SevenNet-l3i5 (machine-learned potential) run on Rh8Cu [I4/mmm] finished: compression modulus = 243 GPa
HSE06 run on Cs2AuP [Cmcm] finished: compression modulus = 17 GPa
rVV10 run on ZrTeHI [R3m] finished: compression modulus = 38 GPa
HSE06 run on YIrIn [C2/m] finished: compression modulus = 88 GPa
PBEsol run on Sn2InTe4 [P2/m] finished: compression modulus = 35 GPa
MACE-MPA-0 (machine-learned potential) run on Sc4PdCo3 [R-3m] finished: compression modulus = 118 GPa
MACE-MPA-0 (machine-learned potential) run on Cu2SiTe3 [Imm2] finished: compression modulus = 49 GPa
SevenNet-0 (machine-learned potential) run on CdCr2TiO6 [R3] finished: compression modulus = 162 GPa